First-principles data

trigonal magnesium manganese iodide MgMn2I6 [P-31m]
functional: r2SCAN+U+rVV10
net spin moment: 0.00 μB per atom

cubic lanthanum copper nickel oxide LaCu3Ni4O12 [Im-3]
functional: DFT (r2SCAN)
net spin moment: 0.20 μB per atom

hexagonal potassium molybdenum telluride KMo3Te3 [P63/m]
functional: DFT (r2SCAN)
net spin moment: 0.00 μB per atom

CuTi5S10 [P-1]
functional: DFT (r2SCAN)
net spin moment: 0.00 μB per atom

monoclinic Ge2 Se1 Te1 [Pm]
functional: r2SCAN+rVV10
net spin moment: 0.00 μB per atom

monoclinic cerium aluminum vanadium oxide Ce2AlVO6 [P21/c]
functional: r2SCAN+U
remark: the magnetic order is undecided
net spin moment: 0.40 μB per atom

tetragonal intermetallic Fe4Pt [I4/m]
functional: DFT (r2SCAN)
net spin moment: 2.38 μB per atom

Nd2Hf3O8Cl2 [Pbcn]
functional: r2SCAN+rVV10
remark: 4f moments left out
net spin moment: 0.00 μB per atom

orthorhombic titanium tin antimonide TiSnSb [Fddd]
functional: DFT (r2SCAN)
net spin moment: 0.00 μB per atom

tetragonal manganese gallium nitride Mn7GaN2 [P4/mmm]
functional: DFT (r2SCAN)
remark: the magnetic order is undecided
net spin moment: 0.99 μB per atom
measured: Mn3.5Ga0.5N (alloy, perovskite, Pm-3m): saturation moment per atom = 0.143 μB (0 K)

orthorhombic sodium molybdenum oxide Na3MoO4 [Pmn21]
functional: r2SCAN+U+rVV10
net spin moment: 0.00 μB per atom

CaGeTe2 [P4/mmm]
functional: DFT (r2SCAN)
net spin moment: 0.00 μB per atom

rhombohedral indium chromium oxide In3CrO6 [R-3]
functional: DFT (r2SCAN)
remark: the magnetic order is undecided
net spin moment: 0.00 μB per atom

monoclinic zirconium selenide Zr2Se3 [C2/m]
functional: r2SCAN+rVV10
net spin moment: 0.00 μB per atom

orthorhombic intermetallic BaCaSn [Pnma]
functional: hybrid DFT (HSE06)
net spin moment: 0.00 μB per atom

Sr2Ca2As2O [I4/mmm]
functional: r2SCAN+rVV10
net spin moment: 0.00 μB per atom

LiZrAs [P4/nmm]
functional: DFT (r2SCAN)
net spin moment: 0.00 μB per atom

K2NiF4-type K2CoF4 [I4/mmm]
functional: DFT (r2SCAN)
net spin moment: 0.00 μB per atom

triclinic As2 Co2 O5 [P-1]
functional: r2SCAN+U
remark: the magnetic order is undecided
net spin moment: 0.33 μB per atom

monoclinic O5 Sb1 V1 [C2/c]
functional: hybrid DFT (HSE06)
net spin moment: 0.00 μB per atom

orthorhombic manganese iridium silicide MnIrSi [Pnma]
functional: DFT (r2SCAN)
net spin moment: 0.00 μB per atom

tetragonal Al2 P1 Sb1 [I-42d]
functional: DFT (r2SCAN)
net spin moment: 0.00 μB per atom

hexagonal H1 I1 S1 Sr1 [P63mc]
functional: r2SCAN+rVV10
net spin moment: 0.00 μB per atom

orthorhombic manganese uranium oxide MnUO4 [Imma]
functional: r2SCAN+U
net spin moment: 0.83 μB per atom

orthorhombic rubidium cobalt iodide Rb3CoI5 [Pnma]
functional: r2SCAN+U+rVV10
net spin moment: 0.00 μB per atom

triclinic P1 S4 Y1 [P-1]
functional: r2SCAN+rVV10
net spin moment: 0.00 μB per atom

rhombohedral Sb1 Sc1 Te3 [R3m]
functional: r2SCAN+rVV10
net spin moment: 0.00 μB per atom

hexagonal sodium strontium arsenide NaSrAs [P-62m]
functional: DFT (r2SCAN)
net spin moment: 0.00 μB per atom

FePd6Au [P4/mmm]
functional: DFT (r2SCAN)
net spin moment: 0.66 μB per atom

monoclinic N1 Sb3 Sn2 Zn2 [C2]
functional: DFT (r2SCAN)
net spin moment: 0.00 μB per atom

hexagonal gadolinium iron boride GdFe4B [P6/mmm]
functional: DFT (r2SCAN)
net spin moment: 0.23 μB per atom

monoclinic thallium terbium telluride TlTb4Te3 [P2/c]
functional: r2SCAN+rVV10
remark: 4f moments left out
net spin moment: 0.00 μB per atom